Computed values

Crystal; Space group; Case; Functional; Result
V2Al3; C2/m; neutral Al-on-V antisite, 30-atom cell, V-rich; PBEsol; formation enthalpy 0.98 eV
(11-20) CsTlO2 surface; R-3m, no. 166; 5.3 Å film; HSE06; E_surf 0.18 J m-2